{"formula": "hydrogen impurity at the CSL Σ5 (210)[001] symmetric tilt boundary in fcc iridium", "case": "solute concentration at the boundary of 1 atom/0.83 nm²", "xc": "DFT (r2SCAN)", "remark": "not checked against measurements; the fracture surfaces are metastable", "ΔE_seg,FS from interstitial bulk Ir, minimum-energy site on either fracture surface, negative if bound [eV]": -1.85}